First-principles data

Crystal	Symmetry	Theory	Result
Zr5InSb3	P6_3/mcm	r2SCAN	N_4d(E_F) of Zr in states/(eV·Zr atom) 0.57; N_5s(E_F) of In in states/(eV·In atom) 0.015; N_5p(E_F) of In in states/(eV·In atom) 0.13; N_5s(E_F) of Sb in states/(eV·Sb atom) 0.010; N_5p(E_F) of Sb in states/(eV·Sb atom) 0.091
Mn5Pd6Ge	C2/m	r2SCAN	N_3d(E_F) of Mn in states/(eV·Mn atom) 0.24; N_4d(E_F) of Pd in states/(eV·Pd atom) 0.14; N_4s(E_F) of Ge in states/(eV·Ge atom) 0.045; N_4p(E_F) of Ge in states/(eV·Ge atom) 0.56
Sc6AuIn3	P21/m	r2SCAN	N_3d(E_F) of Sc in states/(eV·Sc atom) 0.72; N_5d(E_F) of Au in states/(eV·Au atom) 0.060; N_5s(E_F) of In in states/(eV·In atom) 0.014; N_5p(E_F) of In in states/(eV·In atom) 0.20
Au3GeBi	Imma	r2SCAN	N_5d(E_F) of Au in states/(eV·Au atom) 0.091; N_4s(E_F) of Ge in states/(eV·Ge atom) 0.080; N_4p(E_F) of Ge in states/(eV·Ge atom) 0.44; N_6s(E_F) of Bi in states/(eV·Bi atom) 0.015; N_6p(E_F) of Bi in states/(eV·Bi atom) 0.35
LiSrPdAs2	I-4m2	r2SCAN	N_4d(E_F) of Sr in states/(eV·Sr atom) 0.16; N_4d(E_F) of Pd in states/(eV·Pd atom) 0.32; N_4s(E_F) of As in states/(eV·As atom) 0.021; N_4p(E_F) of As in states/(eV·As atom) 0.36
Ti5Nb2Mo5	C2/m	r2SCAN	N_3d(E_F) of Ti in states/(eV·Ti atom) 0.98; N_4d(E_F) of Nb in states/(eV·Nb atom) 0.68; N_4d(E_F) of Mo in states/(eV·Mo atom) 0.69
Sr2Pd3AuSn4	P-4m2	r2SCAN	N_4d(E_F) of Sr in states/(eV·Sr atom) 0.43; N_4d(E_F) of Pd in states/(eV·Pd atom) 0.23; N_5d(E_F) of Au in states/(eV·Au atom) 0.12; N_5s(E_F) of Sn in states/(eV·Sn atom) 0.053; N_5p(E_F) of Sn in states/(eV·Sn atom) 0.51
Rh2Ir	Immm	r2SCAN	N_4d(E_F) of Rh in states/(eV·Rh atom) 0.96; N_5d(E_F) of Ir in states/(eV·Ir atom) 1.08
Ba3YB24	P4/mmm	r2SCAN	N_5d(E_F) of Ba in states/(eV·Ba atom) 0.097; N_4d(E_F) of Y in states/(eV·Y atom) 0.35; N_2p(E_F) of B in states/(eV·B atom) 0.027
Sc4AlC2Sb	P-6m2	r2SCAN	N_3d(E_F) of Sc in states/(eV·Sc atom) 0.33; N_3p(E_F) of Al in states/(eV·Al atom) 0.32; N_2p(E_F) of C in states/(eV·C atom) 0.016; N_5s(E_F) of Sb in states/(eV·Sb atom) 0.014; N_5p(E_F) of Sb in states/(eV·Sb atom) 0.29
Y5Rh4Ir	P4/mmm	r2SCAN	N_4d(E_F) of Y in states/(eV·Y atom) 0.26; N_4d(E_F) of Rh in states/(eV·Rh atom) 0.39; N_5d(E_F) of Ir in states/(eV·Ir atom) 0.46
Ti2NiN	Cmcm	r2SCAN	N_3d(E_F) of Ti in states/(eV·Ti atom) 0.99; N_3d(E_F) of Ni in states/(eV·Ni atom) 0.75; N_2p(E_F) of N in states/(eV·N atom) 0.091